Simulation summary

GGA-PBEsol run on thallium iodide (TlI), thin film exposing the (110) face, thickness of about 15 Å, with substitution of the outermost Tl by Rb finished: average nearest-neighbor distance = 3.577 Å, separation of the outermost nuclei along the surface normal = 11.96 Å, minimum distance d_min from a substitution site to any atom in the rest of the slab = 3.584 Å
GGA-PBEsol run on HfTiN in No. 65, (0 1 0) slab, 11.2 Å thick finished: average nearest-neighbor distance = 2.114 Å, distance between the top and bottom atomic planes of the slab = 10.33 Å, minimum interatomic distance = 2.068 Å
GGA-PBEsol run on SnO2 in P3121, (10-10) surface, 7.6 Å film finished: average nearest-neighbor distance = 1.965 Å, distance between the top and bottom atomic planes of the slab = 5.672 Å, minimum interatomic distance = 1.917 Å
GGA-PBEsol run on NbC, (001) film, about 9 Å thick, with Hf for the outermost Nb finished: average nearest-neighbor distance = 2.204 Å, separation of the outermost nuclei along the surface normal = 6.806 Å, minimum distance d_min from a substitution site to any atom in the rest of the slab = 2.187 Å
GGA-PBEsol run on Sc3Al2N5 in No. 12, (1 0 0) slab, 17.7 Å thick finished: average nearest-neighbor distance = 2.032 Å, distance between the top and bottom atomic planes of the slab = 16.55 Å, minimum interatomic distance = 1.813 Å
r²SCAN run on B3SbAs2 in No. 44, (0 1 0) slab, 5.2 Å thick finished: average nearest-neighbor distance = 2.101 Å, distance between the top and bottom atomic planes of the slab = 3.871 Å, minimum interatomic distance = 2.062 Å
GGA-PBEsol run on sodium lanthanum sulfide (NaLaS2) in No. 141, (1 1 0) slab, 6.1 Å thick finished: average nearest-neighbor distance = 2.750 Å, distance between the top and bottom atomic planes of the slab = 4.019 Å, minimum interatomic distance = 2.698 Å
GGA-PBEsol run on Zn5S3Se2 in No. 5, (1 0 0) slab, 4.3 Å thick finished: average nearest-neighbor distance = 2.238 Å, distance between the top and bottom atomic planes of the slab = 3.779 Å, minimum interatomic distance = 2.165 Å
GGA-PBEsol run on TiPdSi2 in No. 26, (0 1 0) slab, 4.8 Å thick finished: average nearest-neighbor distance = 2.412 Å, distance between the top and bottom atomic planes of the slab = 3.970 Å, minimum interatomic distance = 2.352 Å
PBE+D3(BJ) run on epsilon-indium monoselenide in No. 187, two-dimensional (2D) nanosheet, 1-layer slab finished: average nearest-neighbor distance = 2.661 Å, separation of the outermost nuclei along the surface normal = 5.390 Å, cell parameter a = 4.025 Å
r²SCAN run on wurtzite indium nitride, (10-10) slab, 6.1 Å thick finished: average nearest-neighbor distance = 2.073 Å, distance between the top and bottom atomic planes of the slab = 4.127 Å, minimum interatomic distance = 2.049 Å
PBE+D3(BJ) run on SnCuO2 in No. 99, two-dimensional (2D) nanosheet, 2L finished: average nearest-neighbor distance = 2.023 Å, separation of the outermost nuclei along the surface normal = 5.941 Å, average interlayer spacing = 4.386 Å